With r²SCAN, we obtain for a Zn atom (bonded to 4 O; 2.09 Å from the defect) at an O vacancy with one H 3.5 Å away (charge -1; as H on metal; the missing O was bonded to 2 Ga and 1 Zn; the metals nearest to the vacant site are Ga at 1.3 Å, Ga at 1.8 Å, Zn at 2.1 Å, Ga at 3.2 Å and Ga at 3.5 Å) in amorphous ternary oxide containing gallium and zinc in a mole ratio of 2 to 1 (remark: not checked against measurements; a learned potential made the glass; metals trap two of the electrons; without the cell's charged background, about 0.2 eV higher per unit of positive charge; with the core hole its sign may differ) an initial-state ΔBE(Zn 1s) vs. the Zn mean in the defect-free film of -0.53 eV and an initial-state Zn 1s core-level shift (CLS) from the same atom's binding energy in the pristine structure of -0.53 eV.

With rev-vdW-DF2//r2SCAN+rVV10, we obtain for the etch step (*Ge)GeF3 + HF(g) + NH3(g) → *GeH + GeF4(g) + NH3(g) (HF breaking the last Ge-Ge back bond, with NH3 as the proton's relay; once the site has reacted with 2 HF) on (2×1) Ge(100) with one hydrogen atom chemisorbed on each atom of the surface dimers (1.28 nm² supercell) (remark: not checked against measurements) a total adsorption energy of the two co-adsorbed reactants (negative for exothermic adsorption) of -1.17 eV.

Calculations on the gas-phase oxidative addition NbHCp2 + NH3 → NbH2(NH2)Cp2 with r2SCAN-D4//ωB97X-D3(BJ) (remark: the same calculation in ωB97M-V missed its lab check on activation energies) yield an enthalpic barrier at 298 K from infinitely separated reactants along the singlet reaction path of 35.1 kJ mol⁻¹.

With transition-state theory on HSE06-D3(BJ)//r2SCAN+rVV10, we obtain for the reaction O-H* + GeCl4 → O-GeCl3* + HCl (first ligand exchange) on α-Al2O3(0001) hydroxylated to 15.3 bridging OH/nm² (1.37 nm² surface cell) (remark: r2SCAN+rVV10 missed its lab check on barriers) a log10 of the rate constant (s⁻¹) for reaction from the adsorbed state at 300 °C of 7.2 and a log10 of the rate constant (s⁻¹) for reaction from the adsorbed state at 400 °C of 7.9.